Compound; Symmetry; Method; Theoretical least direct gap [eV]
BaKNbO₄; Pnma; r2SCAN; 4.83